| compound | symmetry | case | theory | remark | result |
|---|---|---|---|---|---|
| AgNbO3 (silver niobium oxide) | Fd-3m, #227 | - | r²SCAN+D3(BJ) | doubtful | hole conductivity effective mass (directional harmonic mean) 1.093 m_0 |
| Sn3C | Pmn21 | - | PBE | - | calculated band-gap energy 0.00 eV |
| ordered Si1.5Ge0.5C | Cc, #9 | +2.4% biaxial strain in the (001) plane, other dimensions held | r2SCAN | - | nearest-neighbor distance averaged over all atoms 2.008 Å; shortest Si–X distance (X in the first shell) 1.944 Å; longest Si bond length in the first coordination shell 2.078 Å |
| Co3GeSi2Ti3 | P-62m, #189 | at 3 GPa | SevenNet-l3i5 (machine-learned potential) | - | cell volume per atom 12.9 A^3/atom |
| ordered LiTa0.5Nb0.5S3 | R-3, #148 | -1.5% uniaxial strain along [0001] | PBEsol | - | cell length a 6.251 Å; cell parameter along the c axis 16.27 Å; calculated density 4.343 g/cc; nearest-neighbor distance averaged over all atoms 2.426 Å; shortest Li–X distance (X in the first shell) 2.475 Å; longest Li bond length in the first coordination shell 2.644 Å |
| AgAu2Sn intermetallic | Pmm2, #25 | +1.2% uniaxial strain along [010] | PBEsol | - | average DOS within approximately ±0.2 eV of the Fermi level 0.290 states/eV per atom |
| CdSnMgO3 (cadmium tin magnesium oxide) | P4mm, #99 | at 6 GPa | GW (G0W0@PBE) | - | calculated band-gap energy 1.89 eV |
| B2Te3 | R-3c | - | r²SCAN+rVV10 | - | calculated density 4.912 g/cc; nearest-neighbor distance averaged over all atoms 2.171 Å; cell length a 6.421 Å; cell parameter along the c axis 22.98 Å; mean Te-site bond distance (CN = 2) 2.171 Å |
| TiTaGe2 (titanium tantalum germanide) | Amm2, #38 | - | PBEsol | - | B0 157 GPa |
| BaPt5 | P6/mmm | +0.75% biaxial strain in the (0001) plane | SCAN | - | average DOS within approximately ±0.2 eV of the Fermi level 0.514 states/eV per atom |
| TaBaSe2 (tantalum barium selenide) | P-6m2, #187 | - | PBE | doubtful: it includes the strain energy of another functional's geometry | formation energy from the elements -0.65 eV/atom |
| AlAs2Ga2P | Cm, #8 | - | PBE0@PBE | - | calculated Eg^dir 2.719 eV |